First-principles data

When the aqueous cleavage of the Ge-Ge bond of Ge(OH)2F-GeH3 (a cluster model of germanium) by HF2⁻ (3 further explicit waters, etchant at 1 mol/L, associative path) is calculated with ωB97M-V/SMD//B3LYP-D4 (remark: this method missed its lab check; the vibrations don't confirm a saddle), the Gibbs energy of the first transition state relative to the separated reactants (Ge-F forms, 25 °C) is 25.0 kJ/mol. We ran PBE0-D3(BJ)/SMD//B3LYP-D4 on the aqueous cleavage of the Si-O bond of Si(SiH3)3-OH (a cluster model of silicon) by acid hydrolysis with H3O⁺ (1 M etchant, 3 more waters treated explicitly, associative channel) (remark: this method missed its lab check; no saddle was found, so a constrained structure stands in for it; in ωB97M-V/SMD it lies below a neighboring minimum, so is no barrier from that side; probably too high, as the hydronium must stay beside the bond) and found that its Gibbs energy of the first transition state relative to the separated reactants (Si-O forms, 25 °C) is 78.4 kJ/mol.